## an O vacancy near the interface of amorphous HfO2 on monolayer WSe2, 6.3 Å into the amorphous HfO2 from interface 1, at a site bonded to 3 Hf
HSE06+D3(BJ) results
remark: one site in one model; shallow levels aren't counted; a nearby site is lower; a lower state of another sort isn't counted; includes a wider rearrangement of the stack; a lower structure may be missing
equilibrium defect charge for any Fermi-level position within the band gap of monolayer WSe2: 2 e